DFT results

ordered Mg0.2Cd0.4Zn0.4Se (space group R3m, #160), (11-20) slab, film thickness 8.3 Å
functional: DFT (LDA)
remark: doubtful: it includes the strain energy of another functional's geometry
γ_surf: 0.44 J m-2

BaV2CoO8 (space group P-3, #147), (10-10) slab, film thickness 4.5 Å
functional: DFT-PBEsol
γ_surf: 0.46 J m-2